Computed values

monoclinic ScPd6Ga2 [C2/m]
functional: HISS
density of states within about 0.2 eV of the Fermi energy: 0.294 states/eV per atom

vacancy-ordered double perovskite Cs2ZrCl6, neutral Zr vacancy, 36-atom supercell
functional: r²SCAN
total spin moment per cell: 2 μ_B
maximum atom-resolved spin moment: 0.396 μ_B

Ga4SeS3 [C2/m], In substituting for Ga (site 4 of 4), 1 in 24
functional: HSE06+D3(BJ)
calculated width of the largest electronic gap close to EF: 2.282 eV
calculated electronic gap between occupied and empty levels: 2.282 eV

orthorhombic BaLaNO [Pmc21], P substituting for N, doped with 25% phosphorus
functional: HSE
calculated width of the largest electronic gap close to EF: 2.156 eV
calculated electronic gap between occupied and empty levels: 2.156 eV